rubidium hexafluororuthenate(V) (No. 166); PBEsol+DMFT; computed band gap: 1.69 eV
TaNb2Mo3 (Cmmm), (010) surface, 6.9 Å film; HISS+SOC; computed band gap: 0.00 eV